gallium phosphide (GaP), Si$_{Ga}$-O$_{P}$ complex, charge +1, spin 1/2, about Cs symmetry, nucleus: Ga with 3 P at 2.33 to 2.36 Å, with the most spin, mean of 2 alike by PBEsol on HSE06 geometries (remark: this charge is never the stable one) → net spin on the atom (in its Voronoi cell) 0.210 electrons
beta-Ga$_2$O$_3$, Ge$_{Ga}$-Fe$_{Ga}$ complex, charge 0, spin 2, on the Ga site with 4 O at a mean 1.84 Å and the Ga site with 6 O at a mean 2.00 Å, about C1 symmetry, nucleus: Ga with 4 O at 1.81 to 1.86 Å, 3.36 Å from the atom with the most spin by DD-PBE0 on HSE06 geometries → quadrupole coupling eQVzz/h of ⁶⁹Ga 18.3 MHz, net spin on the atom (in its Voronoi cell) 0.005 electrons
baddeleyite-type HfO$_2$, W$_{Hf}$-S$_{O}$ complex, charge +2, on the O site with 3 Hf at 2.04 to 2.14 Å, atom: S with 1 W at 2.28 Å, 4 Hf at 2.43 to 3.21 Å and 7 O at 2.60 to 2.92 Å, part of the defect by r2SCAN ΔSCF (remark: such values missed their lab check, which had only other elements) → core-level S 2p binding-energy shift (relative to S on O's site at charge 0) 1.03 eV, initial-state part of the S 2p shift (relative to S on O's site at charge 0) 1.24 eV, final-state (screening) part of the S 2p shift (relative to S on O's site at charge 0) -0.21 eV
rutile SnO$_2$, vanadium on the Sn site, charge 0, spin 1/2, about D2h symmetry, nucleus: O with 1 V at 1.95 Å and 2 Sn at 2.10 Å, 1.95 Å from the atom with the most spin, mean of 2 alike by PBEsol on HSE06 geometries → isotropic ¹⁷O hyperfine coupling a -0.74 MHz, axial ¹⁷O hyperfine coupling b (A∥ = a + 2b) 1.47 MHz, quadrupole coupling eQVzz/h of ¹⁷O 4.78 MHz, net spin on the atom (in its Voronoi cell) -0.015 electrons
W [Im-3m], step along [-111] on the (211) surface, unreconstructed, one layer high by RPBE on rescaled PBEsol geometries (remark: the same calculation in r2SCAN+rVV10 missed its lab check; not converged with the slab's thickness or the k-mesh; depends on the convention for the terraces' area, here their perpendicular projection) → step formation energy per length (extrapolated to an isolated step from terraces 6.7 to 15.6 Å wide) 64.8 meV/Å
amorphous InGaZnO$_4$ with a low mass density of 4.75 g cm⁻³, O atom (bonded to 2 In, 1 Ga and 1 Zn; 3.62 Å from the defect) at an O vacancy (charge +2; the missing O was bonded to 3 In and 1 Ga; nearest metals In at 2.0 Å, In at 2.2 Å, Ga at 2.4 Å, In at 2.8 Å and Zn at 3.6 Å) by DFT (r2SCAN) (remark: such values missed their lab check; a learned potential made the glass; includes a lasting rearrangement of the glass) → quadrupole coupling C_Q of ¹⁷O 2.98 MHz, field-gradient asymmetry η 0.44
hydroxylated hexagonal La2O3(0001), with 10.0 OH per nm², etch step *La + *OH + HF(g) → *La-F + H2O(g) (HF turning OH into H2O), 1.20 nm² cell by HSE06-D3(BJ)//r2SCAN+rVV10 (remark: the saddle covers only a later part of the step; the surface has many forms, and lower ones may exist; the surface is metastable, as it has a lower form) → theoretical gap of the thin slab with its surface states (at the transition state) 4.59 eV
Zn$_4$SeS$_3$ [P$\bar{4}$3m], point defect B$_{i}$, an ordered alloy by r2SCAN with HSE06 band edges (remark: a lower state may be missing; an unsure finite-size correction; such peaks were too low in GaN) → emission peak if radiative (hole capture at charge +2) 0.81 eV
adsorbed layer of H atoms on Al-terminated Ni$_2$Al$_3$(10$\bar{1}$1), 1.21 nm² cell by rev-vdW-DF2 → work function (12.4 per nm²) 4.40 eV, mean Bader charge per adsorbate (12.4 per nm²) -0.81 e
Sn–O bond cleavage in Sn(OH)F$_2$-OSn(OH)$_3$ (a cluster model of SnO$_2$) by HF in aqueous solution, 3 further explicit waters, etchant at 1 mol/L, an alternative to the lowest path found, a path on which the metal first binds the new group by PBE0-D3(BJ)/SMD//B3LYP-D4 (remark: this method missed its lab check; the metal has fewer neighbors than in many solids, so may react far more easily than its film; the metal may hold too few waters; ωB97M-V's barriers on metals are below measured ones; forms with a further bridge, which can be much lower, were left out) → Gibbs energy barrier at 25 °C (largest rise from the reactants or any minimum reached first) 59.5 kJ/mol
tantalum nitride (Ta$_5$N$_6$) [P6$_3$/mcm], point defect Ge$_{i}$ by PBEsol on r2SCAN geometries (remark: not checked against measurements) → solution energy (against bulk Ge) 4.23 eV
the aqueous oxidation of the Si-Si bond of SiH(OH)-Si on an edge of a ten-atom cage cut from silicon and capped with H, as on a (100) face (a cluster model of silicon) by H2SO5, 3 further explicit waters, etchant at 1 mol/L, its parts already together, multistep oxidation by B3LYP-D4/C-PCM (remark: this method missed its lab check) → Gibbs energy rise at 25 °C (between the two points that set ωB97M-V's barrier) 103.4 kJ/mol